{"formula": "tetragonal Al2CuPt3", "sg": "No. 123", "case": "Ag substituting for Cu, sublattice concentration 1/4", "xc": "DFT-HSE06", "substitution energy [eV]": 0.42}
{"formula": "triclinic InAg3La3", "sg": "No. 2", "case": "Au substituting for Ag (next to 1 Ag, 1 In and 7 La), sublattice concentration 1/12", "xc": "DFT-HSE06", "substitution energy [eV]": -1.07}
{"formula": "α-FeSi2", "case": "Be substituting for Si, sublattice concentration 1/16", "xc": "MACE-MPA-0 (machine-learned potential)", "substitution energy [eV]": 0.19}
{"formula": "tetragonal Zn2AcPN4", "sg": "No. 121", "case": "O substituting for N, sublattice concentration 1/16", "xc": "MACE-MPA-0 (machine-learned potential)", "substitution energy [eV]": -2.90}